amorphous In-Zn mixed oxide with a molar In-to-Zn ratio of 1:5, 12 O atoms (those within 4 Å of the defect) at an O vacancy (charge 0; the missing O was bonded to 1 In and 3 Zn; nearest metals Zn at 1.7 Å, Zn at 1.7 Å, Zn at 1.7 Å, In at 2.5 Å and In at 3.4 Å)
functional: DFT-r2SCAN
remark: not checked against measurements; a learned potential made the glass
average initial-state O 1s core-level binding energy shift relative to the same atoms in the defect-free structure: 0.05 eV

amorphous In-Ga oxide (In:Ga = 1:5), 13 non-hydroxyl O atoms (those within 4 Å of the defect) at interstitial H (charge +1; as a hydroxyl; nearest metals Ga at 2.4 Å, In at 2.6 Å, Ga at 2.7 Å, Ga at 2.9 Å and Ga at 3.0 Å)
functional: DFT-r2SCAN
remark: not checked against measurements; a learned potential made the glass; without the cell's charged background, about 0.2 eV higher per unit of positive charge
average initial-state O 1s core-level binding energy shift relative to the same atoms in the defect-free structure: 0.08 eV

amorphous 2:1:3 indium-gallium-zinc oxide, 10 O atoms (those within 4 Å of the defect) at interstitial H (charge -1; as H on metal; nearest metals Ga at 1.6 Å, Zn at 1.9 Å, Zn at 3.1 Å, In at 3.2 Å and In at 3.3 Å)
functional: DFT-r2SCAN
remark: not checked against measurements; a learned potential made the glass; usually not the lowest form at this charge; includes a lasting rearrangement of the glass; without the cell's charged background, about 0.2 eV higher per unit of positive charge
average initial-state O 1s core-level binding energy shift relative to the same atoms in the defect-free structure: 0.00 eV

amorphous In-Zn mixed oxide with a molar In-to-Zn ratio of 1:3, 13 O atoms (those within 4 Å of the defect) at an O vacancy holding one H (charge +1; as H on metal; the missing O was bonded to 1 In and 3 Zn; nearest metals Zn at 1.8 Å, Zn at 2.0 Å, In at 2.4 Å, Zn at 2.5 Å and Zn at 3.0 Å)
functional: DFT-r2SCAN
remark: not checked against measurements; a learned potential made the glass; without the cell's charged background, about 0.2 eV higher per unit of positive charge
average initial-state O 1s core-level binding energy shift relative to the same atoms in the defect-free structure: 0.17 eV

amorphous 1:3:6 indium-gallium-zinc oxide, 12 O atoms (those within 4 Å of the defect) at an O vacancy (charge +2; the missing O was bonded to 1 In and 3 Zn; nearest metals Zn at 2.2 Å, Zn at 2.2 Å, Zn at 2.3 Å, In at 2.4 Å and Zn at 3.0 Å)
functional: DFT-r2SCAN
remark: not checked against measurements; a learned potential made the glass; includes a lasting rearrangement of the glass; without the cell's charged background, about 0.2 eV higher per unit of positive charge
average initial-state O 1s core-level binding energy shift relative to the same atoms in the defect-free structure: 0.29 eV

amorphous 2:3:1 indium-gallium-zinc oxide, 11 O atoms (those within 4 Å of the defect) at interstitial H (charge -1; as H on metal; nearest metals Ga at 1.6 Å, In at 1.9 Å, Ga at 2.9 Å, In at 3.3 Å and Ga at 3.4 Å)
functional: DFT-r2SCAN
remark: not checked against measurements; a learned potential made the glass; usually not the lowest form at this charge; includes a lasting rearrangement of the glass; without the cell's charged background, about 0.2 eV higher per unit of positive charge
average initial-state O 1s core-level binding energy shift relative to the same atoms in the defect-free structure: 0.21 eV

amorphous 3:2:1 indium-gallium-zinc oxide, 13 O atoms (those within 4 Å of the defect) at interstitial H (charge -1; as H on metal; nearest metals Ga at 1.5 Å, In at 2.3 Å, Ga at 3.4 Å, Ga at 3.7 Å and Zn at 3.8 Å)
functional: DFT-r2SCAN
remark: not checked against measurements; a learned potential made the glass; usually not the lowest form at this charge; includes a lasting rearrangement of the glass; without the cell's charged background, about 0.2 eV higher per unit of positive charge
average initial-state O 1s core-level binding energy shift relative to the same atoms in the defect-free structure: -0.11 eV